Computed values

When the gas-phase dissociative electron attachment e⁻ + SiF4(PMe3) → SiF4⁻ + PMe3 is calculated with ωB97M-V//ωB97X-D3(BJ) (remark: not checked against measurements), the thermodynamic energy threshold E$_{thr}$ at 0 K is 0.55 eV.

We ran HSE06-D3(BJ)//r²SCAN+rVV10 on the reaction Si3H8(g) + H* → SiH3* + Si2H6(g) (exchange with a surface group; the molecule's Si atom gives one of its own H atoms to the leaving group, and takes the surface's) at a surface Si atom on hydrogen-terminated Si(110) surface (A = 1.25 nm² per surface cell) (remark: not checked against measurements) and found that its E$_a$ from the adsorbed state is 1.76 eV, its E$_{TS}$ relative to separated reactants is 1.26 eV, its ΔE‡_rev (adsorbed products) is 1.79 eV and its overall energy barrier including desorption (largest rise from any state to a later one) is 1.82 eV.

We ran r²SCAN-D4//ωB97X-D3(BJ) on the gas-phase dissociative electron attachment e⁻ + CoCp(N2) → CoCp⁻ + N2 (remark: not checked against measurements; a structure keeps a stray imaginary mode) and found that its thermodynamic energy threshold E$_{thr}$ at 0 K is 0.59 eV.

When F⁻ formation from gaseous FeF$_2$(CO) by electron-induced ion-pair dissociation, leaving FeF(CO)⁺ is calculated with CCSD(T)//ωB97X-D3(BJ) (remark: not checked against measurements), the thermodynamic energy threshold E$_{thr}$ at 0 K is 9.55 eV.

We ran ωB97M-V//ωB97X-D3(BJ) on the gas-phase dissociative ionization e⁻ + GaMe(PH3) → Ga(PH3) + CH3⁺ + 2 e⁻ (remark: not checked against measurements) and found that its thermodynamic energy threshold E$_{thr}$ at 0 K is 12.36 eV.

We ran B2GP-PLYP-D3(BJ)//ωB97X-D3(BJ) on the electron-induced loss of a singly charged oxygen cation from gas-phase IrOCl3 leaving neutral IrCl3 and 2 free electrons (remark: not checked against measurements) and found that its thermodynamic energy threshold E$_{thr}$ at 0 K is 17.89 eV.

We ran LDA on r²SCAN+rVV10 geometries on a free-standing (011) film of 7 cation layers cut from polar orthorhombic (Pca21) ZrO2 (polar axis c, bare) (remark: not checked against measurements) and found that its polymorph energy of the bulk from which the slab was cut, measured from the monoclinic (P21/c) bulk is 40.1 meV per cation.

We ran ωB97M-V//ωB97X-D3(BJ) on Cl loss from ZrFCl⁺ to give ZrF⁺ in the gas phase (remark: not checked against measurements) and found that its energy of dissociation at 0 K is 4.73 eV.

We ran r²SCAN + harmonic transition-state theory on an undercoordinated Si atom with three C neighbours near the interface of 4H-SiC/SiO$_2$ on the polar faces of the 4H-SiC (0.8 Å into the 4H-SiC from interface 1, the Si face, (0001), of 4H-SiC against SiO2, total charge 0, reaction: Si-H → H in one of that atom's back bonds) (remark: one path at one site in one model; only H's modes are counted; no tunnelling; the same calculation in HSE06 missed its lab check) and found that its forward H/D kinetic isotope effect at 125 °C is 2.0, its forward H/D kinetic isotope effect at 400 °C is 1.6, its reverse H/D kinetic isotope effect at 125 °C is 2.2 and its reverse H/D kinetic isotope effect at 400 °C is 1.7.

We ran RPBE//r²SCAN+rVV10 on the reaction O-AlMe(OiPr)* + H → O-Al(OiPr)* + CH4 (ligand's removal by a hydrogen atom; following O-H* + AlMe2(OiPr) → O-AlMe(OiPr)* + CH4; the grafted Al is bonded to one O and one OH of the surface) on SiO$_2$(101) surface (α-cristobalite) bearing 4.9 OH/nm² as single silanols (A = 1.63 nm² per surface cell) (remark: not checked against measurements) and found that its E$_{ads}$ before reaction (negative = bound) is 0.10 eV, its E$_{rxn}$ (separated products vs. separated reactants) is -1.13 eV, its E$_{rxn}$ with the gaseous product still adsorbed, relative to the separated reactants is -1.04 eV and its desorption energy of the gas-phase product is -0.09 eV.

When layered hexagonal (held flat) Al0.75Sc0.25N with B on 12.5% of the cation sites (stress-free, one quasi-random Al30Sc12B6N48 cell) is calculated with r²SCAN (remark: the same calculation in HSE06 missed its lab check), the theoretical VBM–CBM gap (counting any defect levels) is 2.07 eV.

When the isolated neutral Nb–Tl diatomic system (energies in the center-of-mass system, classical scattering by the repulsive branch of the lowest state identified) is calculated with scalar-relativistic LDA (remark: not checked against measurements), the cross section for momentum transfer at an energy of 100 eV is 5.55 Å², the cross section for momentum transfer at an energy of 300 eV is 3.56 Å², the cross section for momentum transfer at an energy of 1000 eV is 2.05 Å² and the cross section for momentum transfer at an energy of 3000 eV is 1.14 Å².

We ran ωB97M-V//ωB97X-D3(BJ) on the gas-phase dissociation Ga(C5Me5)Me⁺ → GaMe⁺ + C5Me5 (remark: not checked against measurements) and found that its energy of dissociation at 0 K is 4.00 eV.

When selenium-site boron in hexagonal CdSe is calculated with HSE06, the zero-phonon line (ZPL) for hole capture at q = -1 is 1.17 eV, the Franck–Condon shift for hole capture at charge -1 is 0.51 eV, the ⟨ħω⟩ (h⁺ capture, initial q = -1) is 15 meV, the Huang–Rhys factor S (lower bound, hole capture, q = -1) is 33.5, the crossing-point barrier for nonradiative multiphonon hole capture by the center in charge state -1 is 0.21 eV and the luminescence band maximum for radiative capture of a hole by the defect with charge -1 is 0.66 eV.

When SiH$_2$I$_2$ adsorbed on the clean Si-Co-Si-terminated CoSi$_2$(111) surface (molecularly adsorbed at 0.91 per nm²) is calculated with r²SCAN+rVV10 (remark: at best metastable, as a reacted form is lower in r2SCAN+rVV10), the energy cost of deforming the surface to its adsorbed geometry is 0.30 eV, the energy cost of distorting the adsorbate from its free geometry to its adsorbed geometry is 0.07 eV, the interaction energy between the deformed adsorbate and the deformed surface is -0.99 eV, the nonlocal correlation contribution to the adsorption energy (dispersion) is -0.45 eV, the ΔZPE of adsorption is 0.00 eV and the highest harmonic wavenumber of the adsorbate is 2250 cm^-1.

We ran LC-ωPBE-D3(BJ)/SMD//B3LYP-D4 on silicon–fluorine bond hydrolysis in Si(OH)$_2$F-F by liquid water (in neat water with 3 additional explicit waters, associative route) (remark: this method missed its lab check; the change with temperature is unreliable) and found that its per-bond log10 TST rate (rate in s⁻¹) in water alone at T = 80 °C is 5.0 and its per-bond log10 TST rate (rate in s⁻¹) in water alone at T = 160 °C is 4.8.